Q: What does DFT (r2SCAN) give for Sr2FeP2O8 (C2/m)?
A: The maximum local spin moment is 3.670 μ_B.

Task: estimate the DFT (r2SCAN) result for CoIr2RuSi4 (Pm) (at 6 GPa).
Answer: magnetic moment 0.05 μB/atom

Task: estimate the PBE+D3(BJ) result for 1T-TaS2.
Answer: bulk modulus 53 GPa

Q: What does SevenNet-l3i5 (machine-learned potential) give for Ge3 Ni4 Si1 (Pm)?
A: The ΔHf is -0.36 eV atom⁻¹.